Within DFT-r2SCAN, a Zn atom (bonded to 4 O; 3.74 Å from the defect) at interstitial H (charge -1; as a hydroxyl; nearest metals Zn at 2.5 Å, In at 2.5 Å, Zn at 2.5 Å, In at 2.9 Å and Zn at 3.1 Å) in In-Zn-O in the amorphous phase (In:Zn at. ratio 2:1) (remark: such values missed their lab check; a learned potential made the glass; it may ionize in a larger cell; metals trap two of the electrons, and in HSE06 such forms are almost never as stable as charge +1) is found to have an electric quadrupole interaction constant C_Q(⁶⁷Zn) of 17.8 MHz and a quadrupole asymmetry parameter η of 0.84.

Ni atom migration along the coincidence-matched Rh(111)/TiN(111) heterointerface with Ti-terminated TiN (16:13 coincidence cell, rotation angle 13.9°, TiN strained by -0.4% and -0.4%) was studied in RPBE (remark: the same calculation in r2SCAN missed its lab check; an idealized interface; metastable, as the host can rebuild around the defect), where its activation energy Q for diffusion parallel to [-101], incl. any defect formation equals 2.98 eV, its activation energy Q for diffusion parallel to [1-21], incl. any defect formation equals 2.98 eV, its minimum activation energy over directions, referenced to bulk diffusion equals -0.21 eV and its Q_gb − Q_v + E_seg (minimum over directions, E_seg < 0 for segregation) equals -0.35 eV.

Within DD-PBE0 on HSE06 geometries, C on O's site next to Ca on Hf's site in monoclinic HfO2 in P21/c (charge -1, spin 1/2, on the O site with 3 Hf at a mean 2.08 Å, about C1 symmetry, nucleus: Hf with 7 O at 2.04 to 2.23 Å, 3.11 Å from the atom with the most spin) is found to have a net unpaired spin inside the atomic Voronoi polyhedron of 0.010 electrons.

MoOI₃ adsorbed on the Si-terminated Mo₅Si₃(110) surface was studied in r2SCAN+rVV10//rev-vdW-DF2 (remark: the same calculation in rev-vdW-DF2 missed its lab check on binding energies), where its G_ads (harmonic), 10 Pa, 200 °C equals -2.65 eV, its G_ads (harmonic), 10 Pa, 300 °C equals -2.32 eV and its G_ads (harmonic), 10 Pa, 400 °C equals -2.00 eV.